| formula | space group | functional | remark | formation energy referenced to the I4/mmm phases of Bi2O2Se and Sc2O2Se [meV/atom] |
|---|---|---|---|---|
| ScBiO2Se | Cmcm, no. 63 | DFT-PBE | doubtful: it includes the strain energy of another functional's geometry | 34.57 |